Simulation summary

Formula, Symmetry, Method, net spin moment [Bohr magnetons per atom]
tetragonal TaOs2 intermetallic, "I41/amd, tetragonal", PBEsol, 0.00